Relaxed structures from a DFT study of an N vacancy near the interface of Al2O3 on Al0.25Ga0.75N(0001)

They can include metastable forms and reference structures, such as a clean host or a free molecule. Learned potentials proposed many of the starting structures, and made any amorphous part.

A periodic cell (Al71Ga56H4N74O79, charge +3), relaxed in HSE06:
284
Lattice="11.4785 0 0 -0.4415 11.47 0 -0.3357 -0.4538 23.5157" pbc="T T T"
N 3.522 0.902 0.001
N 5.626 3.208 0.014
N 2.549 3.999 0.055
N 4.777 6.299 0.143
N 0.845 10.089 0.071
N 0.375 1.672 0.168
N 8.718 2.4 0.156
N 4 9.332 0.235
N 6.561 0.165 0.335
N 1.771 7.078 0.271
O 7.86 5.517 0.393
N 10.064 7.834 0.362
N 6.967 8.58 0.351
N 9.127 10.898 0.354
Al 5.194 1.476 0.735
Ga 2.202 2.184 0.712
Ga 10.515 2.992 0.707
Ga 4.335 4.483 0.742
Ga 7.34 3.702 0.757
Ga 1.249 5.251 0.76
Ga 9.648 6.008 0.847
Al 3.525 7.57 0.832
Ga 2.608 10.63 0.768
Ga 10.993 11.334 0.82
Ga 6.499 6.772 0.903
Ga 0.414 8.357 0.885
Al 5.669 9.853 0.938
Al 8.302 0.677 0.955
Ga 8.73 9.088 1.007
N 5.187 1.403 2.665
N 2.166 2.171 2.674
N 10.526 2.975 2.653
N 7.41 3.718 2.705
N 4.326 4.497 2.695
N 1.239 5.294 2.702
N 3.42 7.556 2.716
N 2.573 10.669 2.715
N 10.963 11.371 2.749
N 8.257 0.677 2.795
N 9.644 6.006 2.769
N 6.525 6.797 2.805
N 0.414 8.309 2.803
N 5.67 9.898 2.792
N 8.751 9.085 2.884
Al 3.455 0.935 3.34
Ga 0.38 1.701 3.349
Ga 5.636 3.198 3.34
Ga 2.56 3.974 3.332
Al 6.506 0.193 3.379
Ga 8.758 2.476 3.375
Ga 10.972 4.732 3.393
Ga 7.855 5.498 3.383
Ga 4.746 6.277 3.391
Al 1.7 7.037 3.368
Ga 10.103 7.798 3.429
Ga 3.872 9.36 3.375
Ga 0.831 10.122 3.413
Ga 9.193 10.892 3.443
Ga 6.964 8.587 3.461
N 3.411 0.899 5.249
N 6.526 0.184 5.261
N 0.319 1.723 5.298
N 8.796 2.477 5.314
N 5.648 3.216 5.28
N 2.55 3.977 5.276
N 10.941 4.698 5.334
N 7.826 5.541 5.319
N 4.795 6.309 5.326
N 1.675 7.026 5.261
N 3.843 9.383 5.31
N 0.835 10.127 5.346
N 10.051 7.83 5.356
N 6.996 8.565 5.387
N 9.186 10.842 5.371
Ga 8.293 0.682 5.944
Ga 5.176 1.432 5.916
Ga 2.103 2.194 5.945
Ga 7.421 3.729 5.925
Ga 4.319 4.501 5.905
Ga 9.619 6.017 5.937
Al 6.536 6.801 5.921
Ga 3.43 7.579 5.932
Ga 0.367 8.324 5.948
Ga 5.634 9.871 5.936
Al 2.558 10.635 5.935
Ga -0.074 -0.077 5.978
Al 10.516 2.953 5.956
Ga 1.235 5.249 5.954
Al 8.748 9.084 5.952
N 4.267 4.49 7.838
N 6.534 6.802 7.8
N 8.76 9.1 7.838
N 2.57 10.61 7.83
N -0.049 -0.049 7.928
N 8.288 0.707 7.892
N 5.159 1.445 7.859
N 2.059 2.229 7.919
N 10.502 2.901 7.859
N 7.438 3.694 7.867
N 1.255 5.223 7.922
N 9.625 6.006 7.869
N 3.431 7.62 7.876
N 0.359 8.314 7.89
N 5.586 9.876 7.874
Ga 5.628 3.233 8.443
Ga 4.758 6.294 8.413
Ga 6.966 8.614 8.433
Ga 6.503 0.194 8.506
Ga 3.394 0.923 8.513
Al 0.334 1.691 8.548
Al 8.752 2.45 8.465
Al 2.57 3.967 8.486
Ga 10.915 4.711 8.503
Ga 7.841 5.516 8.456
Ga 1.68 7.045 8.514
Ga 10.066 7.793 8.498
Al 3.855 9.379 8.474
Ga 0.816 10.094 8.541
Ga 9.2 10.89 8.502
N 8.773 2.474 10.347
N 4.763 6.274 10.33
N 5.6 3.269 10.379
N 2.639 3.978 10.401
N 7.804 5.531 10.397
N 10.062 7.763 10.444
N 6.942 8.691 10.365
N 3.848 9.414 10.371
N 9.213 10.891 10.449
N 6.461 0.206 10.467
N 3.36 0.893 10.485
N 0.3 1.685 10.504
N 10.874 4.691 10.473
N 1.686 7.018 10.49
N 0.848 10.044 10.511
Ga 7.401 3.717 10.913
Ga 1.223 5.192 10.906
Ga 6.501 6.86 10.931
Ga 5.12 1.512 11.018
Al 10.449 2.931 11.047
Al 4.374 4.557 10.974
Ga 3.489 7.592 10.957
Ga 8.748 9.112 10.973
Al 5.599 9.901 10.963
Ga 8.279 0.694 11.052
Ga 2.078 2.23 11.069
Ga 9.536 6.006 11.109
Ga 0.338 8.252 11.132
Al 2.55 10.605 11.11
Ga -0.061 -0.177 11.171
H 8.324 0.747 12.594
O 4.699 4.741 12.748
O 1.091 4.972 12.745
O 6.591 7.328 12.705
O 5.36 9.877 12.708
O 4.725 2.016 12.844
O 7.327 3.384 12.755
O 3.859 7.462 12.763
O 9.066 8.979 12.81
O 10.385 2.967 12.889
O 8.976 6.111 12.943
O 2.597 10.81 12.923
O 1.853 2.422 13.018
O -0.245 10.745 12.998
O 0.216 7.884 13.053
Al 8.146 7.662 13.502
Al 5.668 3.385 13.602
Al 5.308 8.255 13.65
Al 0.491 3.525 13.678
Al 8.733 2.828 13.75
Al 3.956 6.017 13.775
Al 0.795 6.371 13.784
Al 4.193 10.695 13.78
Al 10.581 9.223 13.89
Al 3.322 2.151 13.977
Al 1.144 11.157 14.191
O 8.66 1.262 14.639
O -0.415 5.391 14.647
O 2.378 6.165 14.639
Al 9.277 5.655 14.651
O 6.961 8.521 14.748
O 5.486 0.389 14.798
O 4.233 9.274 14.816
O 4.128 3.508 14.867
O 5.092 6.729 14.884
O 9.556 7.542 14.934
O 3.024 0.734 15.047
O 0.409 0.783 15.068
O 6.665 2.898 15.061
O 9.01 3.943 15.073
O 0.728 9.659 15.144
O 9.462 10.154 15.137
Al 10.134 0.414 15.236
Al 6.992 1.079 15.399
O 0.733 3.351 15.466
O 7.548 5.826 15.554
Al 7.958 9.533 15.826
Al 6.477 7.186 15.947
Al 7.431 4.109 16.173
Al 4.45 0.763 16.326
Al -0.154 4.762 16.357
Al 2.347 6.347 16.399
O 7.207 10.988 16.383
Al 0.496 1.893 16.509
Al 4.007 9.034 16.492
Al 4.325 3.844 16.606
Al 9.625 7.49 16.724
O 2.507 8.097 16.743
O 10.294 1.266 16.768
Al 0.977 9.093 16.774
O 0.745 6.13 16.889
O 6.099 1.341 17.003
O 9.768 5.75 17.029
O 8.013 8.176 16.998
O 5.297 7.957 17.145
O 3.752 2.251 17.183
O 5.901 4.408 17.254
O 3.259 5.133 17.297
O 3.932 10.652 17.26
O 10.813 8.662 17.352
O 8.408 3.511 17.639
O -0.372 3.526 17.704
Al 7.086 0.271 17.881
Al 9.556 2.248 17.976
O 1.22 1.469 18.172
O 1.57 9.851 18.342
Al 9.193 4.87 18.436
O 8.448 0.977 18.653
Al 5.036 7.606 18.836
Al 3.508 2.283 18.932
Al 10.267 9.201 19.007
Al 1.493 -0.07 19.125
Al 5.904 4.604 19.133
O 7.598 5.419 19.147
O 5.831 10.728 19.081
Al 0.491 2.933 19.215
O 2.244 3.562 19.216
Al 2.898 5.261 19.208
O 9.626 7.392 19.239
Al 4.014 10.581 19.152
O -0.664 10.91 19.169
O 4.64 5.974 19.281
O 3.756 8.74 19.25
O 3.345 0.538 19.398
O 1.643 6.582 19.353
O 8.653 9.985 19.36
O 4.966 3.126 19.5
O 6.611 8.033 19.541
Al 1.959 8.39 19.515
Al 9.797 0.312 19.598
O 10.434 2.028 19.561
Al 8.004 6.981 19.74
O 10.372 4.946 19.799
Al -0.18 6.668 19.755
Al 7.023 9.721 19.799
O 0.178 8.501 19.962
O 1.592 -0.314 21.019
O 0.638 3.465 21.091
O 3.06 5.099 21.144
O 3.981 10.557 21.149
O 6.678 1.864 21.166
O 5.806 4.669 21.22
O 9.252 0.392 21.329
O 2.106 8.6 21.336
O 3.485 2.211 21.355
Al 5.316 2.919 21.402
O 8.102 7.136 21.502
Al 3.207 0.392 21.558
Al 10.884 4.627 21.575
O -0.427 6.432 21.551
O 4.964 7.613 21.557
Al 0.539 9.534 21.644
O 7.131 9.68 21.558
Al 2.326 3.567 21.68
O 10.094 9.213 21.668
Al 4.573 5.802 21.759
Al 8.117 1.578 21.915
Al 3.724 8.946 21.884
Al 9.756 7.505 22.079
Al 6.64 8.036 22.055
Al 8.75 10.273 22.068
H 0.054 1.178 22.665
H 6.217 -0.357 22.83
H 1.404 6.688 22.77
N 10.557 4.328 23.444

A periodic cell (Al71Ga56H4N74O79, charge +2, net moment 1 μB), relaxed in HSE06:
284
Lattice="11.4785 0 0 -0.4415 11.47 0 -0.3357 -0.4538 23.5157" pbc="T T T"
N 3.476 0.898 0.013
N 5.563 3.197 0.063
N 2.522 4.005 0.109
N 10.914 4.804 0.098
N 0.789 10.106 0.061
N 0.336 1.7 0.2
N 8.706 2.421 0.15
N 4.703 6.298 0.224
N 6.918 8.601 0.198
N 3.937 9.337 0.249
N 6.525 0.181 0.312
N 1.714 7.088 0.272
N 10.025 7.859 0.33
N 9.106 10.928 0.322
Al 5.141 1.452 0.739
Ga 2.167 2.186 0.727
Ga 10.47 3.012 0.772
Ga 7.279 3.543 0.796
Ga 4.295 4.469 0.793
Ga 1.229 5.256 0.8
Ga 2.554 10.638 0.761
Ga 10.948 11.354 0.813
Al 8.277 0.705 0.887
Ga 9.751 6.072 0.922
Ga 6.384 6.914 0.909
Al 3.449 7.597 0.854
Ga 0.364 8.387 0.861
Ga 8.662 9.118 0.924
Al 5.638 9.869 0.867
N 5.159 1.405 2.674
N 2.141 2.178 2.697
N 10.502 2.981 2.71
N 7.386 3.737 2.709
N 4.298 4.502 2.738
N 1.221 5.31 2.748
N 3.382 7.569 2.734
N 5.65 9.902 2.746
N 2.541 10.677 2.717
N 10.936 11.38 2.749
N 8.23 0.696 2.757
N 9.608 6.028 2.805
N 6.501 6.816 2.789
N 0.378 8.318 2.792
N 8.713 9.103 2.826
Al 3.427 0.937 3.346
Al 6.49 0.195 3.353
Ga 0.359 1.701 3.367
Ga 8.74 2.471 3.387
Ga 5.601 3.198 3.355
Ga 2.529 3.979 3.36
Ga 10.956 4.737 3.421
Ga 7.82 5.516 3.387
Ga 4.708 6.287 3.397
Al 1.665 7.053 3.386
Ga 10.064 7.845 3.428
Ga 6.946 8.62 3.45
Ga 3.853 9.378 3.361
Ga 0.801 10.13 3.409
Ga 9.158 10.906 3.412
N 6.515 0.186 5.243
N 3.397 0.904 5.254
N 0.304 1.728 5.313
N 8.776 2.483 5.322
N 5.636 3.221 5.289
N 2.534 3.984 5.3
N 7.804 5.551 5.317
N 4.783 6.321 5.327
N 1.655 7.041 5.276
N 3.832 9.394 5.301
N 0.818 10.134 5.344
N 10.921 4.712 5.354
N 10.028 7.848 5.353
N 6.981 8.573 5.374
N 9.165 10.847 5.351
Ga 8.277 0.684 5.944
Ga 5.167 1.431 5.915
Ga 7.407 3.739 5.937
Ga 4.307 4.51 5.911
Ga 9.599 6.034 5.944
Al 6.521 6.814 5.929
Ga 3.416 7.593 5.934
Ga 5.619 9.88 5.935
Al 2.543 10.639 5.934
Ga 11.384 -0.074 5.976
Ga 2.089 2.197 5.956
Al 10.501 2.96 5.966
Ga 1.22 5.262 5.971
Ga 0.347 8.337 5.957
Al 8.729 9.098 5.958
N 4.267 4.499 7.838
N 6.531 6.812 7.805
N 8.751 9.106 7.841
N 2.564 10.61 7.827
N -0.06 -0.047 7.923
N 8.283 0.71 7.889
N 5.158 1.448 7.856
N 2.056 2.231 7.922
N 10.498 2.909 7.863
N 7.436 3.706 7.874
N 1.25 5.231 7.932
N 9.616 6.017 7.872
N 3.429 7.628 7.874
N 0.348 8.32 7.893
N 5.582 9.881 7.87
Ga 5.624 3.238 8.447
Ga 4.755 6.303 8.424
Ga 6.5 0.196 8.513
Ga 3.393 0.924 8.514
Al 0.329 1.692 8.55
Al 8.748 2.454 8.467
Al 2.57 3.972 8.487
Ga 10.907 4.723 8.515
Ga 7.838 5.529 8.478
Ga 1.678 7.058 8.52
Ga 10.057 7.8 8.517
Ga 6.958 8.623 8.452
Al 3.853 9.384 8.479
Ga 0.808 10.1 8.547
Ga 9.194 10.893 8.516
N 8.781 2.475 10.342
N 4.768 6.28 10.338
N 5.605 3.27 10.375
N 2.654 3.979 10.39
N 7.812 5.54 10.418
N 6.939 8.698 10.38
N 3.854 9.415 10.371
N 6.467 0.206 10.468
N 3.368 0.891 10.475
N 0.305 1.681 10.492
N 10.88 4.702 10.479
N 1.695 7.03 10.486
N 10.063 7.765 10.457
N 0.85 10.047 10.506
N 9.215 10.89 10.457
Ga 7.407 3.719 10.912
Ga 1.239 5.2 10.892
Ga 5.126 1.51 11.018
Al 10.463 2.934 11.039
Al 4.384 4.561 10.985
Ga 6.503 6.865 10.962
Ga 3.496 7.599 10.976
Ga 8.748 9.111 11.004
Al 5.596 9.907 10.99
Ga 8.285 0.697 11.061
Ga 2.085 2.228 11.059
Ga 0.342 8.258 11.147
Al 2.554 10.603 11.11
Ga -0.058 -0.181 11.191
Ga 9.542 6.014 11.166
H 8.332 0.749 12.602
O 7.341 3.358 12.738
O 4.747 4.755 12.748
O 1.182 4.982 12.721
O 6.603 7.34 12.727
O 5.337 9.898 12.729
O 4.745 1.998 12.834
O 3.879 7.472 12.777
O 9.072 8.963 12.825
O 10.421 2.968 12.863
O 2.595 10.789 12.906
O 1.875 2.406 12.982
O 9.015 6.119 12.998
O 0.246 7.873 13.046
O -0.238 10.725 12.998
Al 8.162 7.646 13.548
Al 5.694 3.364 13.598
Al 8.768 2.825 13.722
Al 0.528 3.55 13.656
Al 5.326 8.286 13.688
Al 4.003 6.031 13.795
Al 0.857 6.371 13.771
Al 4.17 10.724 13.826
Al 10.581 9.187 13.939
Al 3.328 2.126 13.957
Al 1.149 11.142 14.188
O 8.71 1.275 14.638
O -0.341 5.358 14.592
O 2.42 6.164 14.66
O 5.555 0.38 14.815
O 4.129 3.504 14.808
Al 9.355 5.701 14.764
O 6.974 8.557 14.752
O 5.109 6.772 14.921
O 4.246 9.296 14.863
O 3.112 0.671 14.996
O 9.026 3.955 15.009
O 9.612 7.603 14.977
O 0.459 0.789 15.082
O 6.691 2.885 15.054
O 0.768 9.64 15.128
O 9.493 10.186 15.124
Al 10.185 0.436 15.263
Al 7.054 1.073 15.425
O 0.849 3.343 15.401
O 7.545 5.856 15.53
Al 8.013 9.542 15.827
Al 6.521 7.235 15.994
Al 7.509 4.125 16.109
Al 4.524 0.735 16.339
Al -0.086 4.732 16.307
Al 2.366 6.341 16.425
O 7.277 11.003 16.406
Al 4.306 3.835 16.526
Al 4.041 9.019 16.546
Al 0.556 1.924 16.553
O 10.332 1.261 16.799
O 9.78 5.693 16.772
O 2.528 8.089 16.759
Al 1.007 9.108 16.771
O 0.763 6.112 16.91
Al 9.656 7.482 16.867
O 6.15 1.325 17.033
O 8.003 8.18 16.978
O 3.81 2.251 17.123
O 5.898 4.398 17.11
O 5.326 7.946 17.228
O 3.269 5.089 17.302
O 10.825 8.766 17.303
O 3.955 10.647 17.305
O -0.207 3.413 17.557
O 8.497 3.691 17.611
Al 7.157 0.269 17.921
Al 9.603 2.37 17.936
O 1.515 1.351 18.036
Al 9.126 5.243 18.431
O 1.567 9.804 18.376
O 8.476 1.096 18.648
Al 3.198 2.209 18.768
O 9.719 7.074 18.839
Al 5.827 4.546 18.863
Al 5.073 7.586 18.94
Al 10.293 9.231 18.954
Al 1.522 -0.09 19.116
O 5.908 10.677 19.09
Al 2.928 5.214 19.242
Al 4.083 10.563 19.206
O -0.637 10.941 19.189
Al 0.262 3.354 19.334
O 2.098 3.588 19.257
O 4.662 5.916 19.294
O 3.746 8.72 19.297
O 8.694 10.01 19.252
O 7.472 5.158 19.359
O 1.68 6.55 19.389
O 3.398 0.527 19.481
O 10.517 2.078 19.498
O 4.794 3.239 19.52
O 10.602 4.822 19.522
Al 1.939 8.358 19.527
Al 9.83 0.396 19.568
Al -0.195 6.572 19.674
Al 7.112 9.576 19.724
O 6.506 7.974 19.834
O 0.1 8.427 19.952
O 1.579 -0.346 21.026
Al 7.582 5.064 21.104
O 6.684 1.999 21.211
O 0.524 3.537 21.233
O 3.093 5.021 21.186
O 3.981 10.532 21.198
O 9.256 0.534 21.302
O 3.425 2.21 21.436
Al 5.211 2.878 21.352
O 2.03 8.582 21.35
Al 3.185 0.379 21.537
O 8.836 3.839 21.495
O 5.889 4.708 21.536
O 10.79 6.294 21.45
O 7.237 9.629 21.506
O 4.816 7.551 21.622
O 10.002 9.171 21.644
Al 0.464 9.515 21.623
Al 2.235 3.553 21.727
Al 10.559 4.486 21.666
O 7.973 6.721 21.689
Al 8.29 2.042 21.761
Al 6.602 7.965 21.761
Al 4.496 5.809 21.865
Al 3.655 8.924 21.889
Al 9.603 7.443 22.015
Al 8.736 10.387 22.015
H -0.004 1.225 22.696
H 6.205 -0.292 22.803
H 1.352 6.668 22.769

A periodic cell (Al71Ga56H4N74O79, charge +1), relaxed in HSE06:
284
Lattice="11.4785 0 0 -0.4415 11.47 0 -0.3357 -0.4538 23.5157" pbc="T T T"
N 3.488 0.901 0.021
N 5.591 3.218 0.059
N 2.511 4.014 0.121
N 10.883 4.819 0.127
N 0.789 10.095 0.072
N 0.338 1.7 0.209
N 8.693 2.451 0.162
N 4.745 6.292 0.241
N 6.925 8.565 0.207
N 6.529 0.168 0.321
N 1.732 7.085 0.285
N 10.009 7.832 0.344
N 3.942 9.332 0.256
N 9.101 10.941 0.335
Al 5.17 1.472 0.737
Ga 2.171 2.189 0.732
Ga 10.462 3.018 0.774
Ga 7.331 3.751 0.77
Ga 4.301 4.473 0.79
Ga 1.194 5.266 0.811
Ga 2.561 10.633 0.765
Ga 10.948 11.351 0.818
Al 8.268 0.737 0.891
Ga 9.506 6.011 0.882
Ga 6.565 6.75 0.871
Al 3.487 7.581 0.864
Ga 0.346 8.355 0.864
Ga 8.659 9.112 0.92
Al 5.657 9.835 0.872
N 5.162 1.406 2.676
N 2.142 2.177 2.703
N 10.502 2.979 2.717
N 7.386 3.74 2.732
N 4.3 4.498 2.742
N 3.387 7.566 2.744
N 2.543 10.675 2.723
N 8.23 0.698 2.764
N 1.221 5.309 2.76
N 9.596 6.023 2.812
N 6.509 6.809 2.798
N 0.379 8.314 2.799
N 8.714 9.102 2.829
N 5.652 9.898 2.753
N 10.938 11.379 2.756
Al 6.492 0.192 3.348
Al 3.432 0.938 3.342
Ga 5.615 3.199 3.347
Ga 0.357 1.704 3.365
Ga 8.73 2.479 3.381
Ga 2.532 3.982 3.356
Ga 10.942 4.75 3.406
Ga 7.819 5.514 3.415
Ga 4.729 6.289 3.383
Al 1.668 7.051 3.385
Ga 10.06 7.825 3.41
Ga 6.944 8.6 3.437
Ga 3.858 9.374 3.359
Ga 0.801 10.124 3.405
Ga 9.154 10.903 3.406
N 6.515 0.185 5.245
N 3.398 0.903 5.256
N 0.305 1.727 5.317
N 8.776 2.481 5.328
N 5.636 3.219 5.294
N 2.534 3.982 5.303
N 7.804 5.549 5.348
N 4.784 6.32 5.329
N 1.656 7.04 5.28
N 3.833 9.393 5.304
N 0.819 10.133 5.346
N 10.921 4.711 5.355
N 10.028 7.847 5.351
N 6.982 8.572 5.376
N 9.165 10.846 5.353
Ga 8.278 0.683 5.938
Ga 5.168 1.431 5.91
Ga 7.406 3.735 5.938
Ga 4.309 4.511 5.905
Ga 9.602 6.033 5.942
Al 6.52 6.815 5.93
Ga 3.419 7.59 5.928
Ga 0.344 8.335 5.949
Al 8.729 9.095 5.949
Ga 5.623 9.877 5.927
Al 2.544 10.637 5.93
Ga 11.384 -0.076 5.97
Ga 2.09 2.197 5.951
Al 10.5 2.962 5.96
Ga 1.218 5.26 5.963
N 4.267 4.499 7.84
N 6.529 6.813 7.811
N 8.751 9.105 7.84
N 2.564 10.61 7.827
N -0.06 -0.048 7.923
N 8.283 0.709 7.891
N 5.158 1.447 7.857
N 2.056 2.23 7.924
N 10.498 2.909 7.865
N 7.434 3.703 7.882
N 1.25 5.23 7.933
N 9.618 6.017 7.876
N 3.429 7.627 7.875
N 0.347 8.32 7.892
N 5.582 9.881 7.87
Ga 5.623 3.237 8.444
Ga 4.754 6.303 8.422
Ga 6.958 8.624 8.448
Ga 6.5 0.195 8.508
Ga 3.393 0.923 8.51
Al 0.329 1.691 8.546
Al 8.749 2.452 8.465
Al 2.57 3.972 8.483
Ga 10.907 4.722 8.512
Ga 7.838 5.528 8.474
Ga 1.677 7.058 8.514
Ga 10.057 7.8 8.513
Al 3.853 9.383 8.475
Ga 0.807 10.099 8.541
Ga 9.194 10.892 8.51
N 8.78 2.474 10.344
N 4.768 6.28 10.339
N 5.603 3.27 10.377
N 2.653 3.979 10.39
N 7.811 5.54 10.419
N 6.939 8.7 10.38
N 3.855 9.416 10.37
N 6.466 0.206 10.468
N 3.367 0.89 10.476
N 0.305 1.681 10.492
N 10.879 4.702 10.481
N 1.695 7.03 10.485
N 10.063 7.765 10.457
N 0.85 10.046 10.505
N 9.215 10.889 10.456
Ga 7.406 3.718 10.91
Ga 1.239 5.2 10.889
Ga 5.125 1.509 11.016
Al 10.463 2.933 11.038
Al 4.383 4.561 10.984
Ga 6.503 6.867 10.96
Ga 3.496 7.6 10.973
Ga 8.748 9.111 11.002
Al 5.595 9.909 10.99
Ga 8.285 0.696 11.058
Ga 2.085 2.228 11.057
Ga 0.342 8.258 11.145
Al 2.554 10.602 11.109
Ga -0.057 -0.182 11.188
Ga 9.541 6.014 11.165
H 8.332 0.745 12.599
O 7.338 3.356 12.737
O 4.745 4.755 12.75
O 1.183 4.983 12.719
O 6.603 7.343 12.726
O 5.334 9.903 12.73
O 4.743 1.997 12.836
O 3.881 7.477 12.776
O 9.073 8.962 12.823
O 10.419 2.967 12.863
O 2.593 10.787 12.905
O 1.875 2.409 12.982
O 9.013 6.119 12.999
O 0.246 7.871 13.046
O -0.239 10.723 12.997
Al 8.162 7.647 13.548
Al 5.691 3.362 13.601
Al 8.764 2.826 13.722
Al 0.525 3.555 13.657
Al 5.327 8.292 13.69
Al 4.005 6.036 13.793
Al 0.856 6.369 13.773
Al 4.166 10.73 13.832
Al 10.58 9.184 13.941
Al 3.326 2.127 13.96
Al 1.147 11.139 14.187
O 8.71 1.275 14.637
O -0.344 5.348 14.584
O 2.423 6.167 14.655
O 6.975 8.56 14.75
O 5.556 0.384 14.82
O 4.132 3.5 14.813
Al 9.353 5.702 14.769
O 5.111 6.777 14.918
O 4.248 9.3 14.867
O 3.115 0.667 14.992
O 9.021 3.956 15.007
O 9.617 7.605 14.976
O 0.462 0.79 15.079
O 6.692 2.884 15.055
O 0.765 9.639 15.127
O 9.492 10.19 15.12
Al 10.187 0.439 15.262
Al 7.056 1.074 15.431
O 0.856 3.343 15.399
O 7.54 5.856 15.53
Al 8.015 9.543 15.829
Al 6.522 7.239 15.997
Al 7.505 4.124 16.115
Al 4.526 0.739 16.348
Al -0.084 4.733 16.307
Al 2.368 6.347 16.422
O 7.278 11.003 16.409
Al 4.305 3.835 16.534
Al 0.562 1.924 16.558
Al 4.042 9.025 16.554
O 10.335 1.266 16.794
O 9.778 5.694 16.764
O 2.528 8.095 16.752
Al 1.005 9.11 16.774
O 0.756 6.131 16.883
Al 9.661 7.484 16.875
O 6.156 1.326 17.037
O 8.003 8.178 16.972
O 3.811 2.25 17.13
O 5.898 4.393 17.121
O 5.327 7.95 17.228
O 3.26 5.089 17.292
O 10.819 8.781 17.302
O 3.957 10.652 17.309
O -0.199 3.413 17.553
O 8.502 3.69 17.607
Al 7.162 0.269 17.928
Al 9.611 2.372 17.938
O 1.519 1.343 18.029
Al 9.125 5.245 18.431
O 1.563 9.805 18.377
O 8.484 1.098 18.645
Al 3.216 2.22 18.789
O 9.72 7.086 18.825
Al 5.825 4.545 18.882
Al 5.072 7.59 18.945
Al 10.289 9.233 18.962
Al 1.522 -0.087 19.121
O 5.908 10.683 19.096
O 8.688 10.013 19.249
Al 4.082 10.565 19.219
O -0.639 10.944 19.197
Al 0.257 3.374 19.343
O 2.093 3.593 19.254
Al 2.928 5.216 19.254
O 4.656 5.918 19.274
O 3.741 8.724 19.285
O 7.477 5.158 19.357
O 1.677 6.552 19.382
O 3.398 0.529 19.485
O 10.527 2.082 19.497
O 4.78 3.237 19.524
O 10.608 4.84 19.488
Al 1.936 8.36 19.533
Al 9.83 0.403 19.581
Al -0.202 6.574 19.681
Al 7.11 9.581 19.739
O 6.501 7.982 19.834
O 0.098 8.426 19.955
O 1.58 -0.346 21.032
Al 7.589 5.071 21.109
O 6.688 2.01 21.194
O 0.52 3.564 21.236
O 3.096 5.028 21.191
O 3.977 10.528 21.198
O 9.251 0.538 21.308
O 3.415 2.215 21.44
Al 5.216 2.884 21.392
O 10.782 6.291 21.448
O 2.031 8.585 21.351
O 8.846 3.842 21.48
O 5.884 4.718 21.499
O 7.235 9.634 21.515
Al 3.184 0.381 21.552
O 4.812 7.551 21.614
Al 0.463 9.515 21.639
Al 2.232 3.565 21.747
Al 10.555 4.49 21.725
O 7.981 6.737 21.658
O 10 9.175 21.65
Al 8.283 2.053 21.783
Al 6.603 7.964 21.781
Al 4.5 5.811 21.894
Al 3.654 8.921 21.903
Al 9.602 7.442 22.037
Al 8.733 10.391 22.032
H -0.004 1.223 22.705
H 6.212 -0.309 22.812
H 1.371 6.664 22.782
